Computed values

calcium lead titanium oxide (CaPbTi2O6) (space group Pmc2_1, No. 26)
functional: G0W0 with spin-orbit coupling
theoretical energy gap: 3.70 eV

Nb2AsS2 (space group R3m, No. 160)
functional: DFT (r2SCAN)
theoretical energy gap: 0.00 eV